Al₂GaB₂P₄N in No. 44; r2SCAN meta-GGA; mean P NN distance: 2.055 Å
Ir₄P₃N₅ in No. 1; HSE06 hybrid DFT; mean P NN distance: 1.647 Å